Experiment gives unstrained MnAl (τ, P4/mmm) an ordered moment of 1.94 μB (for Mn). According to SCAN, L10 MnAl ((110) biaxial strain, ε = -1.6%) has a density of states within about 0.2 eV of the Fermi level of 0.497 states/eV per atom, a mean Fermi velocity of 5.253 10⁵ m/s, a spin polarisation near the Fermi level of -46.82 %, a largest spin moment on one atom of 2.702 μB, an energy relative to the unstrained cell of 3.271 meV/atom and a mean in-plane stress, positive in tension of -3.443 GPa.
According to HSE06, Sr2TaNbO7 (Cm) has a calculated band gap of 5.86 eV.
According to PET-MAD-S 1.6 (machine-learned potential), wurtzite MgSe (P6_3mc) ((0001) biaxial strain, ε = +2%) has a volume of 26.9 Å³/atom.
According to r2SCAN, Cl4 Cs1 K1 Pd1 (Pmmm) ((001) biaxial strain, ε = +3%) has a lowest optical phonon at the zone centre (negative if imaginary) of 57.10 cm⁻¹, a mean electronic relative permittivity of 2.517 and a long-wavelength refractive index (mean over directions) of 1.587.
According to SOGGA, In1 Mg1 Pt2 (P4/mmm) has a lowest optical phonon at the zone centre (negative if imaginary) of 96.14 cm⁻¹.
At the revPBE0 level, As1 K2 Li1 (R3m) shows a calculated band gap of 1.52 eV.
At the SevenNet-0 (machine-learned potential) level, Cu4 Y1 Zn2 (I4/mmm) ((001) biaxial strain, ε = +1.5%) shows an energy relative to the unstrained cell of 3.461 meV/atom and a mean in-plane stress, positive in tension of 2.392 GPa.
According to LDA, KNa2PO3S (Cm) (remark: doubtful: it includes the strain energy of another functional's geometry) has an energy of formation of -2.12 eV/atom.
At the PBEsol level, Al1 Ba1 Ga1 Se4 (Ama2) (+3% [001] uniaxial strain) shows a static permittivity of 9.5.
According to PBEsol, Co8 Mo1 (I4/mmm) has an energy of formation of 0.04 eV/atom.
At the PBEsol level, Ag1 F3 K2 (Immm) shows a lowest optical phonon at the zone centre (negative if imaginary) of 61.23 cm⁻¹, a mean electronic relative permittivity of 2.535 and a long-wavelength refractive index (mean over directions) of 1.592.
At the SCAN+rVV10 level, As1 P1 Se1 Te2 (C2/m) shows a volume of 25.5 Å³/atom.
According to LDA, Ge4 S1 Se2 Te1 (P2/m) has a calculated band gap of 0.00 eV.
At the HSE06 level, Ta1 V3 (Fm-3m) shows a lowest optical phonon at the zone centre (negative if imaginary) of 162.3 cm⁻¹.
According to r2SCAN+D3(BJ), Mo1 Nb1 S6 V1 (Cm) ((001)-plane biaxial strain: +2%, cell clamped out of plane) has a density of states within about 0.2 eV of the Fermi level of 0.417 states/eV per atom, an energy relative to the unstrained cell of 11.61 meV/atom and a mean in-plane stress, positive in tension of 4.855 GPa.
According to HSE06, Fe6 Ge1 La3 Si2 (C2/m) (remark: doubtful) has an energy of mixing from LaFe2Si and LaFe2Ge in the R-3m structure of -0.259 meV/atom.
According to PBEsol, Ga2 Mn1 Ni3 (P-3m1) ((0001) biaxial strain, ε = +0.75%) has a lowest optical phonon at the zone centre (negative if imaginary) of 95.18 cm⁻¹.
At the PBEsol level, Ca5 O6 V1 (C2/m) (-1% [010] uniaxial strain) (remark: not the ground state) shows a lowest optical phonon at the zone centre (negative if imaginary) of 182.7 cm⁻¹.
According to MN15, B1 Ga1 In1 P3 (P3m1) ((0001)-plane biaxial strain: +1%, cell clamped out of plane) has a calculated band gap of 2.46 eV.
According to HSE12+SOC, Al1 La1 Ni1 Zn1 (R3m) has a density of states within about 0.2 eV of the Fermi level of 0.494 states/eV per atom and a mean Fermi velocity of 4.133 10⁵ m/s.
At the HSE06 level, Hf1 Pd3 (Pm-3m) (remark: without LO-TO splitting) shows a top optical phonon of 202 cm-1.
At the optB88-vdW level, BaRh2GaAs (I4mm) (+1% biaxial strain in the (100) plane) shows a density of states within about 0.2 eV of the Fermi level of 0.318 states/eV per atom, an energy relative to the unstrained cell of 1.439 meV/atom and a mean in-plane stress, positive in tension of 1.049 GPa.
At the r2SCAN level, Cu1 Nb1 Ru1 (I4mm) shows a volume of 14.5 Å³/atom.
According to PBEsol, Hf1 Ti4 Zr1 (Immm) has a volume of 18.5 Å³/atom.
According to evGW0@r2SCAN, Au1 Ca2 N1 (R3m) (with the lattice vectors of Sr2AuN) has a calculated band gap of 0.81 eV.
At the r2SCAN+D3(BJ) level, H4SnNCl3 (R3) (at 1.5 GPa) shows a volume of 17.9 Å³/atom.
According to LDA, S3 Se3 Sn2 Zr1 (P3m1) (+0.75% [11-20] uniaxial strain) has an energy relative to the unstrained cell of 0.423 meV/atom and a uniaxial stress, positive in tension of 0.823 GPa.
At the PBEsol level, Bi1 F5 Ge1 (C2/c) (with the lattice vectors of SnBiF5) shows a calculated smallest direct gap of 2.843 eV.
According to HSE06+D3(BJ), Au3 Ga3 S3 Se1 Te2 (P31m) has an energy of formation of -0.23 eV/atom.
At the HSE06 level, Hg1 Se2 Te2 Zn3 (R3m) (-1% [1-100] uniaxial strain) shows a calculated smallest direct gap of 0.431 eV, an energy relative to the unstrained cell of 0.527 meV/atom and a uniaxial stress, positive in tension of -0.617 GPa.
At the r2SCAN level, As2 In6 P3 Sb1 (Cm) shows a mean distance from the In site to its 4 nearest neighbours of 2.635 Å.
At the HSE06 level, Al1 In3 N4 (Cm) (with the lattice vectors of Ga3AlN4) shows a calculated smallest direct gap of 0.705 eV.